DFT results

Ti impurity at the Σ9 (114)[11̄0] symmetric tilt grain boundary in face-centered cubic Cu, most open Cu substitutional site, solute coverage 1/1.08 nm⁻² / r2SCAN meta-GGA (remark: this method missed its lab check) / segregation energy from a substitutional site in bulk Cu (negative if bound): -0.42 eV